When La5Sb4S [I4/m] is calculated with r²SCAN+rVV10, with independent particles, the extinction coefficient κ of the film at a wavelength of 248 nm is 1.79 and the n_film(248 nm) is 2.32.